crystal; symmetry; experiment; method; remark; energy of formation [eV/atom]
TaNb2V3N6; P31m, no. 157; -; r2SCAN; doubtful: it includes the strain energy of another functional's geometry; -1.0
ordered Ba0.5Ca0.5HfO3; I-42m, no. 121; -; PBEsol; -; -3.4
Sn4S6TeSe; R3m; -; LDA; doubtful: it includes the strain energy of another functional's geometry; -0.4
ordered SnS1.5Te0.5; R-3m, no. 166; -; PBEsol; -; -0.3
BaMg2Pb2; P4/nmm, no. 129; -; PBEsol; -; -0.4
TaVSb2O10; Cm, no. 8; -; LDA; -; -2.2
ordered Ga0.6Al0.4As0.8P0.2; Cm, no. 8; -; PBE; -; -0.4
Cd3Se2Te; P3m1, no. 156; -; LDA; doubtful: it includes the strain energy of another functional's geometry; -0.5
RuGe; Pm-3m, no. 221; -; PET-OMAD-S (machine-learned potential); -; -0.3
NaCl-type ThN; -; formation enthalpy = -378.7 kJ/mol (cubic, 298 K); r2SCAN; -; -1.7
Zr2HO3; Pn-3m, no. 224; -; PBE; -; -2.5
SnHfSi2O8; Imm2, no. 44; -; PBE; -; -2.4